First-principles data

the transition state of the gas-phase reaction Hf(N(CH3)2)3Cp + Si(NH2)4 → Hf(NHSi(NH2)3)(N(CH3)2)2Cp + HN(CH3)2 (singlet path; second reactant: a molecular model of an amino group; surface modeled: silicon nitride) was studied in ωB97X-D3(BJ) (remark: another of the model's groups binds in the highest saddle, which may lie too low), where its Hf-N distance (breaking bond) equals 2.35 Å, its Hf-N Mayer bond order (breaking bond) equals 0.56, its H-N distance (breaking bond) equals 1.21 Å, its H-N Mayer bond order (breaking bond) equals 0.49, its Hf-N distance (forming bond) equals 2.40 Å and its Hf-N Mayer bond order (forming bond) equals 0.54. Within ωB97X-D3(BJ), the gas-phase reaction Hf(CH3O)(MeCp)2(CH3) + cyclo[NHSiH2NHSiH2] → Hf(cyclo[NSiH2NHSiH2])(CH3O)(MeCp)(CH3) + MeCpH (second reactant: a molecular model of a silazane ring of two Si; surface modeled: silicon nitride; MeCpH: 1-methylcyclopentadiene) is found to have a Hf-N distance (new bond in the first product) of 2.04 Å, a Hf-N Mayer bond order (new bond in the first product) of 0.96, a Hirshfeld charge on the Hf in the first product of 0.68 e, a H-C distance (new bond in the second product) of 1.11 Å and a H-C Mayer bond order (new bond in the second product) of 0.92. Within B3LYP-D4/C-PCM, the second transition state in the aqueous cleavage of the Hf-N bond of Hf(NH2)3-NHHf(NH2)3 (a cluster model of a nitrogen-rich nitride of Hf) by H3PO4 (3 further explicit waters, etchant at 1 mol/L, a path on which the metal first binds the new group; at this point: H transfer) is found to have a Hf-N distance (bond to the leaving group) of 2.114 Å and a magnitude of the imaginary frequency of 931 cm-1. Within ωB97X-D3(BJ), the gas-phase reaction Hf(N(CH3)2)3Cp + cyclo[NHSiH2NHSiH2] → Hf(cyclo[NSiH2NHSiH2])(N(CH3)2)2Cp + HN(CH3)2 (second reactant: a molecular model of a silazane ring of two Si; surface modeled: silicon nitride) is found to have a Hf-N distance (reacting bond in the first reactant) of 2.05 Å, a Hf-N Mayer bond order (reacting bond in the first reactant) of 1.04 and a Hirshfeld charge on the Hf in the first reactant of 0.63 e. the gas-phase formation of Hf(NH2NH)Cl3 and HCl from HfCl4 and N2H4 by protonolysis was studied in ωB97X-D3(BJ), where its Hf-N distance (new bond in the first product) equals 2.00 Å, its Hf-N Mayer bond order (new bond in the first product) equals 1.42, its Hirshfeld charge on the Hf in the first product equals 0.63 e, its H-Cl distance (new bond in the second product) equals 1.28 Å and its H-Cl Mayer bond order (new bond in the second product) equals 0.99. Within ωB97X-D3(BJ), gaseous Hf(NCO)2⁺ (doublet, cation of: bis(isocyanato)hafnium) is found to have a Hf-N distance (center to ligand) of 1.938 Å and a N-Hf-N angle of 113 degrees.